At the DFT-PBEsol level, a sheet of MoCl3 (molybdenum trichloride) (remark: not the ground state) shows an ionization energy of 5.22 eV.
According to DFT-PBE, cubic perovskite barium zirconate (-0.8% uniaxial strain along [110]) has a mean electron mass of 0.50 m_e.